r2SCAN+rVV10 predicts that HfCp2Cl2 adsorbed on bare RuO2(110) (non-dissociative adsorption, θ = 0.85 nm⁻²) (remark: partly dissociated, with a bond stretched by over 18%; the slab's magnetism is unchecked; the slab's magnetism is probably much exaggerated; at best metastable, as a reacted form is lower in r2SCAN+rVV10) has a largest Δd(Hf-Cl) on adsorption of 0.128 Å and a largest change in C–C bond distance upon adsorption of 0.118 Å.